First-principles data

[MVS] YSn2 (Cmcm), +2.4% biaxial strain in the (001) plane, other dimensions held: density of states within about 0.2 eV of the Fermi energy = 0.412 states/eV per atom
[HSE06@PBE] orthorhombic CdZn₂Se₃ (#36), in the unit cell of Zn₂CdS₃: calculated band gap = 2.56 eV
[DFT-HSE06] orthorhombic PtCuNi (#74), at a pressure of 4.5 GPa: density of states within about 0.2 eV of the Fermi energy = 0.245 states/eV per atom, spin polarization near the Fermi level = -25.35 %, maximum spin magnetic moment on a single atom = 0.827 μ_B
[MACE-MPA-0 (machine-learned potential)] tetragonal PbLi₂MgS₄ (#121): lowest zone-center optical phonon frequency (negative if imaginary) = 91.91 1/cm
[PET-OMAD-S (machine-learned potential)] Y2In2Ge2N (I4/mmm): volume = 20.8 A^3/atom
[TASK] triclinic SbPS₂Se₂ (#1): hole eff. mass (directional harmonic avg.) = 1.313 m₀
[DFT-HSE06] monoclinic NiNb₂TiSi₄ (#6), in the unit cell of TiW₂NiSi₄: calculated band gap = 0.00 eV
[SevenNet-l3i5 (machine-learned potential)] tetragonal AuCuSr₄As₂ (#107): bulk modulus B = 35 GPa
[DFT-HSE06] hexagonal CuCNO (#186): calculated band gap = 3.29 eV
[MACE-MPA-0 (machine-learned potential)] monoclinic AlFeLa₂O₆ (#12), +1% (001) biaxial strain: ΔE vs. the undeformed cell = 2.238 meV/atom, mean biaxial stress (tension positive) = 2.992 GPa
[DFT-r2SCAN] LaTiNO2 (I212121), +2% biaxial strain in the (001) plane: calculated band gap = 1.66 eV
[DFT-r2SCAN] tetragonal WZr₈ (#139): density of states within about 0.2 eV of the Fermi energy = 1.532 states/eV per atom
[DFT-PBEsol] Ag3CuY4Te8 (P-4): calculated lowest direct bandgap = 1.599 eV
[DFT-PBEsol] trigonal IrRuMoO₆ (#156): net spin moment = 0.21 μB per atom
[PET-MAD-S 1.6 (machine-learned potential)] hexagonal Cu₂Cd₂PAs (#187) (remark: without LO-TO splitting): highest optical phonon frequency at Γ = 263 1/cm
[MACE-MPA-0 (machine-learned potential)] tetragonal PdIrScB₂ (#119): formation enthalpy = -0.56 eV/atom
[r2SCAN+rVV10] TiMn2Se6 (P-3m1), at 3 GPa: density of states within about 0.2 eV of the Fermi energy = 0.313 states/eV per atom, spin polarization near the Fermi level = 63.06 %, maximum spin magnetic moment on a single atom = 3.334 μ_B
[DFT-r2SCAN] monoclinic Al₃In₂Sc₂N₇ (#8): electron effective mass = 0.88 m₀
[DFT (LDA)] monoclinic Hf₂SSe₃ (#6): hole eff. mass (directional harmonic avg.) = 0.255 m₀
[PET-MAD-S 1.6 (machine-learned potential)] MgY3Ga2 (P4/mmm): bulk modulus B = 55 GPa
[DFT (LDA)] Sr2SnI6 (R-3m): electron effective mass = 0.37 m₀
[DFT-r2SCAN] Mg2In3 (R-3m): volume = 23.8 A^3/atom
[DFT-r2SCAN] MnFePtNi5 (Amm2), on the lattice of MnFeCoNi5: net spin moment = 1.33 μB per atom
[DFT-PBEsol] Mg2Cu2PAs (P-6m2): density of states within about 0.2 eV of the Fermi energy = 0.112 states/eV per atom
[r2SCAN+D3(BJ)] triclinic C₁₄H₆Mn₂O₆ (#2), at a pressure of 3 GPa (remark: doubtful): electron effective mass = 5.74 m₀
[PET-MAD-S 1.6 (machine-learned potential)] rhombohedral Be₃Hg₂SSe₄ (#160): G_VRH = 24.91 GPa, polycrystalline Young's modulus (Hill) = 65.78 GPa, C11 = 92.94 GPa, C12 = 36.86 GPa, C13 = 37.97 GPa, C33 = 150.2 GPa
[DFT-HSE06] VNiGe (Pnma) (remark: doubtful: it includes the strain energy of another functional's geometry): formation enthalpy = -0.38 eV/atom
[DFT-PBEsol] Fe2RuMn3Ni2 (R3m) (remark: doubtful): volume = 10.9 A^3/atom
[DFT-HSE06] monoclinic CoCaS₂O₈ (#12), [100] axis strained uniaxially by -1%: volume = 12.4 A^3/atom
[DFT-HSE06] tetragonal ZnPt₄Fe (#123): formation enthalpy = -0.48 eV/atom
[PET-OMat-S (machine-learned potential)] hexagonal AlCu₆Pt (#187): bulk modulus B = 145 GPa
[DFT-HSE06] Ca2MgRhO6 (R-3), -3.6% biaxial strain in the (0001) plane (remark: not the ground state): net spin moment = 0.30 μB per atom